Calculated properties

Hf3RhCo2 [Cmmm], (010) surface, 13.4 Å film / GGA-PBEsol / work function Φ: 3.89 eV
Pt [I4/mmm], (110) surface, 21.3 Å film / OFR2 / work function Φ: 5.52 eV; vs observed: Pt (Fm-3m): work function 5.84 eV (single crystal, (110) face, field emission)
HfZr2 [P6/mmm], (10-10) surface, 8.6 Å film / BLYP / work function Φ: 3.08 eV
(110) L10 VRh surface, t_film = 3.8 Å / HSE06 hybrid DFT / work function Φ: 4.57 eV
La6Co2Pd, film, in (11-20) orientation,, ~14 Å thick ({10-10} of the parent hexagonal lattice) / HSE06 hybrid DFT / work function Φ: 2.64 eV
(100) SrMg2PtGe surface [I4mm, tetragonal], t_film = 6.6 Å / GGA-PBEsol / work function Φ: 3.34 eV
(110) Zr2MoRh surface [Fm-3m, cubic], t_film = 9.2 Å / GGA-PBEsol / work function Φ: 4.25 eV
(100) La3Ni surface [Pnma, orthorhombic], t_film = 7.0 Å / AM05 / work function Φ: 1.97 eV